Computed values

V<sub>2</sub>MoCr<sub>3</sub> [Cmmm] by r²SCAN -> mean Bader charge on vanadium atoms 0.53 e, mean Bader charge on molybdenum atoms -0.45 e, mean Bader charge on chromium atoms -0.21 e
LaRh<sub>3</sub>Ge<sub>2</sub> [P6/mmm] by r²SCAN -> mean Bader charge on lanthanum atoms 1.64 e, mean Bader charge on rhodium atoms -0.64 e, mean Bader charge on germanium atoms 0.14 e
Rb<sub>2</sub>Tl<sub>3</sub>InBr<sub>6</sub> [C2/m] by r2SCAN+rVV10 -> mean Bader charge on rubidium atoms 0.83 e, mean Bader charge on thallium atoms 0.67 e, mean Bader charge on indium atoms 0.72 e, mean Bader charge on bromine atoms -0.73 e
Sr<sub>2</sub>IrO<sub>5</sub> [Pnma] by r²SCAN -> mean Bader charge on strontium atoms 1.64 e, mean Bader charge on iridium atoms 2.25 e, mean Bader charge on oxygen atoms -1.11 e
SmPdSn [Pnma] by r²SCAN -> mean Bader charge on samarium atoms 1.55 e, mean Bader charge on palladium atoms -1.14 e, mean Bader charge on tin atoms -0.42 e
NiPtZnAl [P4mm] by r²SCAN -> mean Bader charge on nickel atoms -1.09 e, mean Bader charge on platinum atoms -1.40 e, mean Bader charge on zinc atoms 0.42 e, mean Bader charge on aluminum atoms 2.07 e
BaAu<sub>10</sub>Sn [Pmmm] by r²SCAN -> mean Bader charge on barium atoms 1.42 e, mean Bader charge on gold atoms -0.21 e, mean Bader charge on tin atoms 0.70 e
LaZn12 [I4/mmm] by r²SCAN -> mean Bader charge on lanthanum atoms 1.36 e, mean Bader charge on zinc atoms -0.11 e
potassium metaphosphate [P2<sub>1</sub>/c] by r²SCAN -> mean Bader charge on potassium atoms 0.89 e, mean Bader charge on phosphorus atoms 3.84 e, mean Bader charge on oxygen atoms -1.58 e
Ti2Nb6Ru [C2/m] by r²SCAN -> mean Bader charge on titanium atoms 0.98 e, mean Bader charge on niobium atoms -0.04 e, mean Bader charge on ruthenium atoms -1.74 e
C<sub>17</sub>H<sub>17</sub>NO<sub>4</sub>Zn [C2] by r2SCAN+rVV10 -> mean Bader charge on nitrogen atoms -1.12 e, mean Bader charge on hydrogen atoms 0.07 e, mean Bader charge on zinc atoms 1.37 e, mean Bader charge on carbon atoms 0.21 e, mean Bader charge on oxygen atoms -1.26 e
Ba<sub>2</sub>(BO<sub>3</sub>)Cl [P-3m1] by r²SCAN -> mean Bader charge on barium atoms 1.61 e, mean Bader charge on boron atoms 2.39 e, mean Bader charge on oxygen atoms -1.59 e, mean Bader charge on chlorine atoms -0.84 e